{"formula": "HfVTe4", "sg": "P2/m", "xc": "r2SCAN+rVV10", "layer net moment [μB per formula unit]": 1.49, "layer thickness between outermost nuclei [Å]": 3.57, "layer strain when freed [%]": 0.0, "layer spacing in the crystal [Å]": 6.96, "shortest contact between layers [Å]": 4.03}
{"formula": "Mg4SnSe6", "sg": "Cc", "case": "Sn vacancy", "xc": "r2SCAN+rVV10 with HSE06 band edges", "remark": "further charges may be stable", "zero phonon line (hole capture at charge -2) [eV]": 1.83, "relaxation energy (hole capture at charge -2) [eV]": 0.45, "mean phonon energy (hole capture at charge -2) [meV]": 22, "lower bound on the Huang Rhys factor (hole capture at charge -2)": 20.1, "classical barrier to nonradiative capture (hole capture at charge -2) [eV]": 1.08, "emission peak if radiative (hole capture at charge -2) [eV]": 1.39}
{"formula": "Ca(VxAl1−x)2O4 (x = 0.625)", "sg": "Pnma, orthorhombic", "case": "random mixed crystal", "xc": "r2SCAN+U", "volume [Å³ per atom]": 10}
{"formula": "Na6CoSe4", "sg": "P63mc, hexagonal", "case": "(11-20)-oriented surface, Na (out of NaSe) termination above Se (out of NaSe) and Na", "xc": "r2SCAN", "tensile surface stress averaged over directions [N/m]": -0.1}
{"formula": "AgZn2AlSe4", "sg": "I-42m, tetragonal", "case": "(0 0 1)-oriented surface, a half-occupied layer of Zn termination above 2 Se, from the bulk band edges", "xc": "HSE06", "ionization potential [eV]": 6.0}
{"formula": "orthorhombic-I ZrO2", "sg": "Pbca, orthorhombic", "case": "point defect Nb_Zr", "xc": "r2SCAN with HSE06 band edges", "unpaired electrons (charge +1)": 0.00, "unpaired electrons (charge 0)": 1, "unpaired electrons (charge -1)": 2}
{"formula": "Cs2LiScCl6", "sg": "R-3m, rhombohedral", "case": "point defect Vac_Cl, site 18h at 0.16 0.84 0.46, in the growth that favours it most", "xc": "r2SCAN+rVV10 with HSE06 band edges", "formation energy with Fermi level at valence band top (charge +1) [eV]": -3.65, "formation energy with Fermi level at valence band top (charge 0) [eV]": 0.93}
{"formula": "natrotantite (Na2Ta4O11)", "case": "point defect F_O, site 36f at 0.03 0.28 0.53", "xc": "r2SCAN with HSE06 band edges", "remark": "further charges may be stable", "unpaired electrons (charge +1)": 0.00, "unpaired electrons (charge 0)": 1}
{"formula": "rock-salt NiO", "case": "(1 0 0)-oriented surface, NiO termination above NiO, from the bulk band edges", "xc": "r2SCAN+U", "electron affinity [eV]": 1.9, "lab value": "NiO (Fm-3m): electron affinity = 1.8 eV"}
{"formula": "Mg2OSe", "sg": "Pmmn", "case": "(010) surface, ending in Mg2OSe over Mg2OSe", "xc": "r2SCAN", "filled surface states above valence top [eV]": 0.67, "empty surface states below conduction bottom [eV]": 1.05, "tensile surface stress averaged over directions [N/m]": 2.0}
{"formula": "topaz-type Al2GeO4F2", "case": "(0 1 0)-oriented surface, F termination above AlO", "xc": "r2SCAN", "filled surface states above valence top [eV]": 0.22, "tensile surface stress averaged over directions [N/m]": 0.0}
{"formula": "baddeleyite-type HfO2", "case": "In_Hf-Vac_O complex", "xc": "r2SCAN", "transition level above valence band (+1/-1) [eV]": 2.75, "transition level above valence band (-1/-2) [eV]": 4.64, "transition level above valence band (-2/-3) [eV]": 4.86}
{"formula": "Cu2CdSnSe2S2", "sg": "C2, monoclinic", "case": "point defect Li_Cd", "xc": "HSE06", "transition level above valence band (0/-1) [eV]": 0.04, "transition level below conduction band (0/-1) [eV]": 0.81}
{"formula": "Zn2Si2SbAs3", "sg": "C2, monoclinic", "case": "(1 1 -1)-oriented surface, ZnSiSbAs termination above SiAs, from the bulk band edges", "xc": "HSE06", "ionization potential [eV]": 5.3}
{"formula": "Ag2ZnI4", "sg": "Pmn21, orthorhombic", "case": "(0 1 0)-oriented surface, 2 I termination above Zn, from the bulk band edges", "xc": "r2SCAN+rVV10", "electron affinity [eV]": 4.0}
{"formula": "Nd(IO3)3", "sg": "P21/c", "case": "Ca on Nd's site", "xc": "HSE06", "remark": "4f levels left out", "transition level above valence band (+1/-1) [eV]": 1.03, "transition level below conduction band (+1/-1) [eV]": 3.88}
{"formula": "ordered Mg0.5Hg0.5S", "sg": "R3m, rhombohedral", "case": "neutral point defect Vac_S, site 3a at 0 0 0.88, S-rich", "xc": "r2SCAN", "formation energy [eV]": 1.6}
{"formula": "zinc-blende InP", "sg": "F-43m", "case": "Mg on In's site next to Mg on In's site", "xc": "r2SCAN", "lowest energy found relative to the nearest pair (charge -2, 5.91 Å apart) [eV]": -0.09}
{"formula": "magnesite (MgCO3)", "sg": "R-3c", "case": "interstitial O, in the growth that favours it most", "xc": "r2SCAN with HSE06 band edges", "remark": "further charges may be stable", "formation energy with Fermi level in mid gap [eV]": 4.18}
{"formula": "zinc-blende GaAs", "sg": "F-43m", "case": "Se on As's site next to Te on As's site", "xc": "HSE06", "remark": "shallow levels aren't counted", "only stable charge [e]": 2}
{"formula": "HgP2", "sg": "P43212, tetragonal", "case": "point defect S_P, site 8b at 0.02 0.02 0.63", "xc": "r2SCAN with HSE06 band edges", "zero phonon line (hole capture at charge -1) [eV]": 1.16, "relaxation energy (hole capture at charge -1) [eV]": 0.48, "mean phonon energy (hole capture at charge -1) [meV]": 15, "lower bound on the Huang Rhys factor (hole capture at charge -1)": 32.8, "classical barrier to nonradiative capture (hole capture at charge -1) [eV]": 0.24, "emission peak if radiative (hole capture at charge -1) [eV]": 0.68}
{"formula": "YZr4N4", "sg": "I4/m, tetragonal", "case": "(3 1 0)-oriented surface, YZr4N4 termination above YZr4N4", "xc": "r2SCAN", "surface energy [J/m²]": 1.5}
{"formula": "ZnSe", "case": "Cl_Se-Vac_Se complex", "xc": "r2SCAN", "remark": "the host may rearrange around Cl_Se–v_Se(+1)", "binding energy (positive if they attract) (Cl_Se(+1) + v_Se(0) → Cl_Se–v_Se(+1)) [eV]": 0.33}
{"formula": "Mg3BiN", "sg": "Pm-3m", "case": "interstitial N, in the growth that favours it most", "xc": "r2SCAN with HSE06 band edges", "formation energy with Fermi level in mid gap [eV]": 2.57}